Calculated properties

Within HSE06, orthorhombic Na4MgWO6 in Fdd2 is found to have a calculated band gap E_g of 5.00 eV.

orthorhombic SrCaSc2O5 in Pmc21 (no spin) was studied in r2SCAN, where its calculated band gap E_g equals 3.39 eV.

hexagonal Li3As in P63/mmc was studied in DD-r²SCANH with spin-orbit coupling, where its calculated band gap E_g equals 1.56 eV.

NiWN2 in P63/mmc was studied in HSE06, where its calculated band gap E_g equals 0.24 eV.

BaSeS2 in P-421m was studied in G0W0 with spin-orbit coupling, where its calculated band gap E_g equals 2.70 eV.

monoclinic P12O25 in P21/m was studied in HSE06, where its calculated band gap E_g equals 5.93 eV.

Within HSE06, tetragonal GaSbO4 in I41/a is found to have a calculated band gap E_g of 2.69 eV.

triclinic KCd2MnO4(OH)4 in P-1 was studied in HSE06, where its calculated band gap E_g equals 1.48 eV.

Within r²SCAN+U, Magnéli phase V6O11 is found to have a calculated band gap E_g of 0.39 eV.

cubic Ti4Ni3Sn4 in P-43m was studied in r2SCAN, where its calculated band gap E_g equals 0.00 eV.

Within r2SCAN, monoclinic GaTa5O14 in P2/c (no spin) is found to have a calculated band gap E_g of 3.55 eV.

monoclinic La2Sc4O9 in C2/m was studied in HSE06, where its calculated band gap E_g equals 4.46 eV.

hexagonal BaBi in P-62m was studied in r2SCAN, where its calculated band gap E_g equals 0.05 eV.

Within r²SCAN+rVV10, orthorhombic RhVS4 in Ima2 is found to have a calculated band gap E_g of 0.57 eV.

Within r2SCAN, triclinic Ga8C in P-1 is found to have a calculated band gap E_g of 0.00 eV.

orthorhombic Ag6Au2Te3S in Imm2 was studied in r²SCAN+rVV10, where its calculated band gap E_g equals 0.55 eV.